crystal & symmetry & system & method & remark & result \\
\hline
GaBiSb$_2$Se$_6$ & P1, no. 1 & 1/1 superlattice & RPBE & - & conduction-band effective mass 0.55 m_e \\
WS2 & - & sheet, two layers, parallel, S over W & DFT-LDA & doubtful & CBM depth below vacuum 4.2 eV \\
Pb$_2$SSe & P4/nmm, no. 129 & - & SevenNet-l3i5 (machine-learned potential) & - & average volume per atom 29 Å³ per atom \\
InGaSe$_2$ & - & two-dimensional structure, parallel bilayer, Se-on-In stacking & DFT-LDA & doubtful & ionization potential (IP) 5.9 eV \\
CoO$_2$ (cobalt dioxide) & - & two-dimensional structure & LDA+U & - & CBM depth below vacuum 7.7 eV \\
NbMoSe2S2 & P3m1 & 2 + 2 superlattice & r2SCAN meta-GGA & doubtful & DOS near E$_F$ (about ±0.4 eV) 0.368 states/eV per atom \\
Yb$_2$RbTlS$_2$Se$_2$ & R3m, no. 160 & 1/1 superlattice & DFT (PBEsol) & - & mass density 6.777 g cm⁻³; avg. NN distance r$_{NN}$ 2.867 Å; lattice parameter along the a axis 4.040 Å; c-axis length 44.62 Å; mean bond length at the Tl site for 6-fold coordination 3.107 Å; mean bond length at the Rb site for 6-fold coordination 3.329 Å \\
NiZnSb & F$\bar{4}$3m, no. 216 & - & DFT (PBEsol) & - & DOS near E$_F$ (about ±0.4 eV) 0.370 states/eV per atom \\
ZrCl (zirconium monochloride) & - & two-dimensional structure & PBE+D3(BJ) & - & formation energy from the elements -1.4 eV atom⁻¹ \\
Mg$_2$ZnCuO$_4$ & P$\bar{6}$m2, no. 187 & 1/1 superlattice & DFT (PBEsol) & - & total magnetic moment per atom 0.1 μB/atom \\
B$_{4}$Fe$_{2}$MnNi & Pm & 1 + 1 superlattice & DFT (PBEsol) & - & theoretical energy gap 0.0 eV \\
CuI (copper(I) iodide) & - & two-dimensional structure, parallel bilayer, I-on-Cu stacking & r²SCAN+D3(BJ) & - & bilayer binding energy 0.270 J/m^2 \\